Calculated properties

Q: What does OFR2 give for BiIn2SbTe6 (Cm) (remark: doubtful: it includes the strain energy of another functional's geometry)?
A: The heat of formation is -0.3 eV/atom.

Q: What does HSE give for Sr4Zn3HgAs4 (P1)?
A: The directionally averaged hole effective mass (harmonic mean) is 0.708 mₑ.